DFT results

hexagonal Ti5Si3 in P6_3/mcm, hexagonal, B bound to the Si vacancy, boron with 9 Ti in its first coordination shell by r2SCAN+rVV10 on rescaled r2SCAN geometries (remark: not checked against measurements) -> ZPE-uncorrected E_bind(B_i–vacancy) with attraction taken as positive 1.83 eV, B–vacancy binding energy (relative to interstitial B, positive for attraction, with r2SCAN ZPE correction) 1.86 eV
Mo2C in Pbcn, B trapped at a vacancy of Mo, B next to 1 C and 4 Mo by RPBE on rescaled r2SCAN geometries (remark: not checked against measurements) -> ZPE-uncorrected E_bind(B_i–vacancy) with attraction taken as positive 0.78 eV, B–vacancy binding energy (relative to interstitial B, positive for attraction, with r2SCAN ZPE correction) 0.80 eV